{"formula": "TlSn2I5", "sg": "I4/mcm", "xc": "r2SCAN+rVV10", "formation energy from the elements [eV atom⁻¹]": -0.58}